First-principles data

| compound | system | functional | remark | result |
|---|---|---|---|---|
| reactant-complex minimum on the gas-phase potential energy surface for the protolysis NbCl₅ + (CH₃)₃CNH₂ → Nb((CH₃)₃CNH)Cl₄ + HCl | singlet | ωB97M-V//ωB97X-D3(BJ) | not checked against measurements | enthalpy relative to the separated reactants at 298 K -117.9 kJ mol⁻¹ |
| F on O's site in amorphous Ga-Zn oxide (Ga:Zn = 1:5) | at an O site originally bonded to Ga at 1.84 Å, Zn at 1.96 Å, Zn at 2.06 Å, Zn at 2.15 Å, Fermi level at the conduction band minimum, against ½F2 and ½O2 | DFT (r2SCAN) | a learned potential made the glass; not checked against measurements; one site in one model; the ion has left its site, so it's more like an interstitial near a neutral vacancy | formation energy of the defect in the -1 charge state 0.13 eV |
| gas-phase dissociative attachment (e + In(OSiH₃) → SiH₃O + In⁻) | - | r2SCAN-D4//ωB97X-D3(BJ) | not checked against measurements; an atom's spin-orbit lowering may be too small | 0 K thermochemical threshold energy 3.84 eV |
| clean monoclinic ZrO₂(-111) surface | ligand transfer O* + SOCl2 → O-SOCl* + Cl*, which hands Cl to a top Zr atom (originally bonded to 6 O), 1.33 nm² cell | transition-state theory on HSE06-D3(BJ)//r2SCAN+rVV10 | not checked against measurements; the ligand ends on another atom | log10 of the rate constant (s⁻¹) from the adsorbed state at 150 °C 11.5; log10 of the rate constant (s⁻¹) from the adsorbed state at 250 °C 11.7; log10 of the rate constant (s⁻¹) from the adsorbed state at 350 °C 11.8 |